When decohesion at a (111) layer of calcium atoms substituting for iridium in Ir (space group Fm3̄m, no. 225) (3.91 Ca per nm² or 1 per 4 primitive cells of the plane, neutral cell, cut between atomic planes 2.22 Å apart) is calculated with r²SCAN (remark: not checked against measurements), the change in the rigid work of separation per Ca atom (from the pure crystal's) is -0.56 eV, the peak traction (in rigid separation) is 37.0 GPa and the relative change in the peak traction (from the pure crystal's) is -13.0 %.